According to r2SCAN+D3(BJ), Ti2Sn2AuAg3Te8 (space group C2) has a formation enthalpy of -0.24 eV per atom.
According to DFT-LDA, BiSc4TeSe2 (space group I-4m2) (remark: doubtful: it includes the strain energy of another functional's geometry) has a formation enthalpy of -1.32 eV per atom.
At the HSE06 hybrid DFT level, Co2Zr2TiHfSi4 (space group C222) shows a formation enthalpy of -0.58 eV per atom.
According to r2SCAN meta-GGA, Th4PNAs2O2 (space group Pm) (remark: doubtful: this method may have relaxed the cell to another structure than the given one) has a formation enthalpy of -2.32 eV per atom.
At the DFT (PBEsol) level, RuV2 (space group Cmcm) shows a formation enthalpy of -0.29 eV per atom.
According to PET-OMat-S (machine-learned potential), Al8SiCN4S2 (space group Amm2) has a formation enthalpy of -0.72 eV per atom.
At the PET-OMat-S (machine-learned potential) level, In3MnZr (space group P2/m) (remark: not the ground state) shows a formation enthalpy of -0.05 eV per atom.
According to revTPSS, CdSbO3 (space group R3) (remark: doubtful: it includes the strain energy of another functional's geometry) has a formation enthalpy of -1.25 eV per atom.
At the DFT (PBEsol) level, Ga3Ni3ZrHf2 (space group Amm2) shows a formation enthalpy of -0.69 eV per atom.
At the DFT (PBEsol) level, In2Cd2O5 (space group R3m) shows a formation enthalpy of -1.32 eV per atom.
At the DFT (PBEsol) level, Ca4As7P (space group Cm) shows a formation enthalpy of -0.76 eV per atom.
According to r2SCAN+SOC, AuCa2Sr (space group P4mm) (remark: doubtful: it includes the strain energy of another functional's geometry) has a formation enthalpy of -0.42 eV per atom.